{"compound": "Ca2GeN2", "space_group": "P4_2/mbc", "method": "r²SCAN, from the Fermi surface", "mean plasma energy ħω_p [eV]": 0.77}
{"compound": "BN", "space_group": "F-43m", "method": "LDA, for one domain at 0 K", "absolute c-axis piezoelectric strain coefficient d33 [pC/N]": 0.0}
{"compound": "Bi2S3", "space_group": "P-3m1", "measured": "Bi2S3 (Pnma): smallest direct gap 1.7 eV (electrodeposited film)", "method": "HSE06", "computed minimum direct band gap [eV]": 1.36}
{"compound": "Cd2Re2O7", "space_group": "Fd-3m", "method": "r2SCAN", "maximum on-site magnetic moment [μ_B]": 0.90, "saturation magnetisation μ_0M_s [T]": 0.00, "absolute DOS spin polarization at EF [%]": 0.00, "energy gain of the FM state over the most stable alternative spin configuration [meV per magnetic atom]": -4}
{"compound": "CuGaSi2As4", "space_group": "I-42m", "method": "r2SCAN", "computed band gap [eV]": 0.18}
{"compound": "ScSe2S", "space_group": "Cmcm", "method": "r²SCAN+rVV10", "mean atomic volume [A^3/atom]": 20.1}
{"compound": "Co2Sn3Te3 (13-41) surface", "space_group": "R-3", "system": "no spin", "method": "r2SCAN", "remark": "may be polar", "surface energy σ [J/m^2]": 0.80}
{"compound": "TlCu4TeSe2 (102) surface", "space_group": "P4/mmm", "method": "r2SCAN", "surface energy σ [J/m^2]": 0.26}